Computed values

monoclinic Ga2O3, Li_Ga–H_i center, charge 0, spin 1/2, on the Ga site with 4 O at a mean 1.84 Å, about C1 symmetry, nucleus: Ga with 4 O at 1.82 to 1.89 Å, 1.89 Å from the atom with the most spin by PBEsol on HSE06 geometries (remark: the sign means little, as η is near 1) -> e²qQ/h for ⁶⁹Ga -19.3 MHz
wurtzite GaN [P63mc], Li on Ga's site next to S on N's site, charge 0, spin 1/2, about Cs symmetry, nucleus: Ga with 4 N at 1.94 to 1.95 Å, 3.52 Å from the atom with the most spin by r2SCAN on HSE06 geometries -> e²qQ/h for ⁶⁹Ga 1.90 MHz, net spin within the atom's Voronoi cell -0.002 electrons
InGaZnO4 [P2/m], Li on Zn's site next to Mg on Zn's site, Ga and Zn ordered in rows, charge +1, spin 1, about Cs symmetry, nucleus: Ga with 4 O at 1.84 to 1.87 Å, 2.67 Å from the atom with the most spin, mean of 2 alike by HSE -> e²qQ/h for ⁶⁹Ga 10.5 MHz, asymmetry of the EFG tensor 0.13, net spin within the atom's Voronoi cell -0.004 electrons, s-orbital spin population in the atom's PAW sphere -0.002 electrons, spin-up minus spin-down p occupation in the atom's PAW sphere -0.004 electrons, N_d↑ − N_d↓ in the atom's PAW sphere 0.001 electrons